OFR2 run on cubic intermetallic W₇Ir (Pm3̄) finished: mean atomic volume = 15.7 Å3/atom
HSE run on tetragonal intermetallic Cu₅Ni (P4/mmm) finished: mean atomic volume = 11.7 Å3/atom